Calculated properties

AsLa₈P₃Se₄ (C2, monoclinic) by HSE06 (remark: doubtful: it includes the strain energy of another functional's geometry) => energy of mixing from La2AsSe and La2PSe in the C2/c structure 0.739 meV/atom